First-principles data

| Formula | Symmetry | Functional | Energy of mixing from CsBrF2 and CsBrCl2 in the P63/mmc structure [meV/atom] |
|---|---|---|---|
| CsBrClF | P6_3mc | DFT-PBEsol | 0.240 |